## ScNi4Zn [No. 216], (001) plane strained biaxially by +1.5%, remaining dimensions unchanged
HISS results
electronic density of states near the Fermi level (within about 0.2 eV): 0.380 states/eV per atom
ΔE vs. the undeformed cell: 6.123 meV atom⁻¹
average in-plane stress (tensile positive): 5.055 GPa

## PbHg2ZnTe4 [No. 160]
r²SCAN results
mean atomic volume: 36.3 Å^3/atom

## Ir4AgCu [No. 38]
r²SCAN results
electronic density of states near the Fermi level (within about 0.2 eV): 1.121 states/eV per atom
G_Hill: 91.45 GPa
isotropic Young's modulus in the Voigt–Reuss–Hill (VRH) scheme: 245.2 GPa
isotropic Poisson ratio (VRH): 0.341
isotropic aggregate VP: 4.561 km/s
S-wave velocity of the polycrystalline material: 2.241 km/s

## BeAs2 [No. 15]
revTPSS results
calculated energy band gap: 0.41 eV

## NiZnC4N4 [No. 132]
GGA-PBEsol results
average electron effective mass: 1.88 m_e

## Mo2CrTiN4 [No. 164]
HSE results
electronic density of states near the Fermi level (within about 0.2 eV): 0.363 states/eV per atom
G_Hill: 229.8 GPa
isotropic Young's modulus in the Voigt–Reuss–Hill (VRH) scheme: 561.0 GPa
elastic constant C11: 609.9 GPa
elastic constant C12: 194.3 GPa
elastic constant C13: 156.1 GPa

## Fe3PbTe2 [No. 194]
rVV10 results
incompressibility: 45 GPa

## CoFe5 [Amm2], +0.8% uniaxial strain along [100]
MEAM (force field) results
mean atomic volume: 11.7 Å^3/atom

## Ag5In2Sn [I4/mmm]
GGA-PBEsol results
E_form: 0.01 eV atom⁻¹

## Sc2OsNi [P4/mmm]
BEEF-vdW results
average Fermi velocity: 4.602 10⁵ m/s

## Mn5Fe [Cmmm]
AM05 results
total magnetic moment per atom: 3.45 μ_B/atom

## Hf4SnC3 [No. 194]
r²SCAN results
589 nm reflectivity: 50.95 %
n(589 nm): 3.191
k (589 nm): 2.909
n(193 nm): 1.692
k (193 nm): 1.859